Simulation summary

- BiF₁₂MgSb in P1, (001) plane strained biaxially by +3%: PET-OMat-S+D3(BJ) (machine-learned potential) strain energy 3.800 meV per atom, average in-plane normal stress (+ tensile, − compressive) 1.361 GPa
- Se₂TeZn₃ in Imm2, (001) plane strained biaxially by +3%: Stillinger-Weber (force field) strain energy 14.14 meV per atom, average in-plane normal stress (+ tensile, − compressive) 2.936 GPa
- Al₂InP₂Sb in Cm, uniaxial strain ∥ [100]: -1.2%: PET-OMat-S (machine-learned potential) strain energy 1.262 meV per atom, σ_uniaxial (tensile > 0) -1.302 GPa
- HfZrSnSe6 in P312, -1.5% biaxial strain in the (0001) plane, other dimensions held: r2SCAN+D3(BJ) strain energy 5.105 meV per atom, average in-plane normal stress (+ tensile, − compressive) -2.147 GPa
- AlAs₃Ga₄P₂ in R3m, (0001) plane strained biaxially by -3%: DFT-r2SCAN strain energy 24.19 meV per atom, average in-plane normal stress (+ tensile, − compressive) -6.221 GPa
- AuCNb₂ in R3̄m, (101̄0) plane strained biaxially by +1%: MACE-MPA-0 (machine-learned potential) strain energy 2.016 meV per atom, average in-plane normal stress (+ tensile, − compressive) 2.109 GPa
- Ga3PAs2 in I-4m2, +2.4% biaxial strain in the (001) plane: DFT-r2SCAN strain energy 9.658 meV per atom, average in-plane normal stress (+ tensile, − compressive) 2.939 GPa
- CdMgS₂ in Pmn2₁, uniaxial strain ∥ [001]: -1.2%: optB88-vdW strain energy 0.305 meV per atom, σ_uniaxial (tensile > 0) -0.310 GPa
- Ga4AlP4As in Imm2, +1.6% biaxial strain in the (010) plane: BEEF-vdW strain energy 5.126 meV per atom, average in-plane normal stress (+ tensile, − compressive) 2.514 GPa
- HgK₂Se₄Sn in I4̄2m, (001) plane strained biaxially by +3%: r2SCAN+rVV10 strain energy 7.738 meV per atom, average in-plane normal stress (+ tensile, − compressive) 1.421 GPa
- IMgSbSe₂ in C2/m, uniaxial strain ∥ [100]: -1.6%: DFT-PBEsol strain energy 0.910 meV per atom, σ_uniaxial (tensile > 0) -0.678 GPa
- Ga₂SSeTe₂Zn in P1, (100) plane strained biaxially by -1%: DFT-PBEsol strain energy 1.199 meV per atom, average in-plane normal stress (+ tensile, − compressive) -0.754 GPa
- Mo₂SSeTe₂ in R3m, +2.4% biaxial strain parallel to (0001), zero out-of-plane strain: r2SCAN+rVV10 strain energy 15.54 meV per atom, average in-plane normal stress (+ tensile, − compressive) 4.470 GPa
- CdLi₂Se₄Si in I4̄, uniaxial strain ∥ [100]: -1.6%: DFT-r2SCAN strain energy 0.574 meV per atom, σ_uniaxial (tensile > 0) -0.467 GPa
- HI₂K in I4/mcm, (001) plane strained biaxially by +3%: DFT-r2SCAN strain energy 5.511 meV per atom, average in-plane normal stress (+ tensile, − compressive) 0.802 GPa
- CaCuO₂ in P4/mmm, +1.5% uniaxial deformation along [110], cell otherwise fixed: PET-MAD-S 1.6 (machine-learned potential) strain energy 2.925 meV per atom, σ_uniaxial (tensile > 0) 5.350 GPa
- rock-salt BaO in Fm-3m, +1% biaxial strain in the (001) plane, other dimensions held: DFT-PBEsol strain energy 2.103 meV per atom, average in-plane normal stress (+ tensile, − compressive) 1.735 GPa
- Ga3AlP2Sb2 in R3m, +1.2% uniaxial strain along [11-20]: r2SCAN+rVV10 strain energy 0.875 meV per atom, σ_uniaxial (tensile > 0) 1.053 GPa
- O₆PbSnTi₂ in Amm2, (001) plane strained biaxially by +3.6%: DFT-r2SCAN strain energy 16.28 meV per atom, average in-plane normal stress (+ tensile, − compressive) 5.406 GPa
- Ag₃C₆LiNa₂ in R32, +2.25% uniaxial deformation along [112̄0], cell otherwise fixed: DFT-PBEsol strain energy 0.727 meV per atom, σ_uniaxial (tensile > 0) 0.527 GPa
- GeIrTi in P6̄m2, uniaxial strain ∥ [0001]: +0.75%: PET-OMat-S (machine-learned potential) strain energy 0.760 meV per atom, σ_uniaxial (tensile > 0) 2.029 GPa
- mercury telluride in P4₂/mnm, (001) plane strained biaxially by +0.5%: DFT (LDA) strain energy 0.207 meV per atom, average in-plane normal stress (+ tensile, − compressive) 0.205 GPa
- AsB₂Sb in R3m, uniaxial strain ∥ [11̄00]: +3%: DFT-r2SCAN strain energy 10.64 meV per atom, σ_uniaxial (tensile > 0) 7.046 GPa
- MgHgO2 in R-3m, -1% uniaxial strain along [1-100]: MACE-MPA-0 (machine-learned potential) strain energy 0.496 meV per atom, σ_uniaxial (tensile > 0) -1.137 GPa